Simulation summary

| Formula | System | Functional | Remark | Spacing of the (q/q−1) and (q+1/q) charge transition levels, U_eff = ε(q/q−1) − ε(q+1/q), at q = +4 [eV] | Spacing of the (q/q−1) and (q+1/q) charge transition levels, U_eff = ε(q/q−1) − ε(q+1/q), at q = +3 [eV] |
|---|---|---|---|---|---|
| O-site N near the a-Al<sub>2</sub>O<sub>3</sub>/a-InGaZnO<sub>4</sub> interface | 1.4 Å deep in the a-Al<sub>2</sub>O<sub>3</sub> layer measured from interface 2, bonded to 3 Al | HISS | one site in one model; includes a wider rearrangement of the stack; not converged with the cell's size; an unsure charge correction; the same calculation in HSE06 missed its lab check | 1.98 | -1.43 |